First-principles data

When an H atom (neighbours Zn at 1.64 Å (which has 3 O), Zn at 1.78 Å (4 O); nearest O at 2.50 and 2.72 Å) at an O vacancy holding one H (charge 0; as H on metal; the missing O was bonded to 1 Ga and 2 Zn; nearest metals Ga at 1.8 Å, Zn at 1.9 Å, Zn at 2.1 Å, Zn at 2.8 Å and Zn at 3.8 Å) in amorphous InGaZnO4 with a low mass density of 5.24 g cm⁻³ is calculated with LAK on r2SCAN geometries (remark: a learned potential made the glass; it may ionize in a larger cell; this form is never the stable one in HSE06), the net s spin on the atom (in its PAW sphere) is 0.025 electrons.